zirconium cobalt nickel germanide Zr₂CoNiGe₂ (Pmc2₁, orthorhombic) by hybrid DFT (HSE06) → density of states within about 0.4 eV of the Fermi level 0.407 states/eV per atom
nickel indium nitride Ni₆In₂N (Fm3̄m, cubic) by DFT (LDA) → density of states within about 0.4 eV of the Fermi level 0.631 states/eV per atom
intermetallic Pd₈In (I4/mmm, tetragonal) by DFT-PBEsol → density of states within about 0.4 eV of the Fermi level 1.119 states/eV per atom, shear modulus (Hill average) 55.23 GPa, Young's modulus (Hill average) 151.2 GPa, elastic constant C11 286.4 GPa, elastic constant C12 116.5 GPa, elastic constant C13 171.1 GPa
magnesium titanium carbide MgTi₃C (Pm3̄m, cubic), Ag substituting for Mg, sublattice concentration 1/7 by hybrid DFT (HSE06) → density of states within about 0.4 eV of the Fermi level 0.408 states/eV per atom
intermetallic Ti₃CuZn₂ (P4/mmm, tetragonal), neutral antisite Cu on the Zn sublattice, 24 atoms per supercell by DFT-PBEsol → density of states within about 0.4 eV of the Fermi level 1.155 states/eV per atom
ordered ScSe₀.₂₅S₀.₇₅ (Cmmm, orthorhombic), Cl substituting for S (site 1 of 2), sublattice concentration 1/12 by DFT-PBEsol → density of states within about 0.4 eV of the Fermi level 0.503 states/eV per atom
intermetallic UPd₂Al₃ (P6/mmm, hexagonal) by BEEF-vdW (remark: not the ground state) → density of states within about 0.4 eV of the Fermi level 0.940 states/eV per atom, spin polarisation near the Fermi level 54.89 %, largest spin moment on one atom 2.284 μB; vs experiment: ordered moment 0.85 μB (hexagonal, for U)
intermetallic CrIr₅ (P4/mmm, tetragonal) by MS-PBEl → density of states within about 0.4 eV of the Fermi level 0.904 states/eV per atom
cubic triiron tetraoxide, Cl substituting for Fe (4-fold site), sublattice concentration 1/12 by hybrid DFT (HSE06) → density of states within about 0.4 eV of the Fermi level 0.134 states/eV per atom, spin polarisation near the Fermi level -100 %, net spin moment of the cell 53 μB, largest spin moment on one atom 4.128 μB
intermetallic Ni₅AgIn₉ (P31m, trigonal) by DFT (r2SCAN) → density of states within about 0.4 eV of the Fermi level 0.291 states/eV per atom
Hf₃ZrTiSe₉Cl, 2D slab, dopants close together by hybrid DFT (HSE06) → density of states within about 0.4 eV of the Fermi level 0.267 states/eV per atom
lanthanum silver silicide La₂AgSi₃ (Fmmm, orthorhombic), Y substituting for La (next to 4 Ag and 8 Si), sublattice concentration 1/8 by hybrid DFT (HSE06) → density of states within about 0.4 eV of the Fermi level 0.296 states/eV per atom